Simulation summary

Within r2SCAN on r2SCAN+rVV10 geometries, the adsorbed product of the step O-H* + SiPh(OMe)3 → O-SiPh(OMe)2* + MeOH on amorphous SiO2 with 4.1 OH per nm² (coverage 0.69 per nm²) (remark: one small patch, and a learned potential made the glass; the surface is metastable, as it has a lower form; the product may have lower forms) is found to have an adsorption-induced vacuum level shift ΔE_vac (relative to the surface without adsorbate) of -0.36 eV.

Intact adsorbed SiMe3(NHSiMe3) on clean α-Al2O3(0001) slab (surface coverage 0.73 nm⁻²) was studied in r2SCAN on r2SCAN+rVV10 geometries, where its adsorption-induced vacuum level shift ΔE_vac (relative to the surface without adsorbate) equals -0.76 eV.

Intact adsorbed WF6 on a-HfO2 with OH coverage of 6.7 nm⁻² (surface coverage 0.84 nm⁻²) was studied in r2SCAN on r2SCAN+rVV10 geometries (remark: one small patch, and a learned potential made the glass; partly dissociated, with a bond stretched by over 18%; a bond of the surface opens), where its adsorption-induced vacuum level shift ΔE_vac (relative to the surface without adsorbate) equals 0.81 eV.